ZrNi4Sb (space group F-43m, #216), -1.2% isotropic strain within the (001) plane
functional: HSE03
net magnetic moment μ: 0.20 μB per atom

HgInTeI (space group P3m1, #156), +0.8% isotropic strain within the (0001) plane
functional: optB88-vdW
calculated minimum direct band gap: 0.585 eV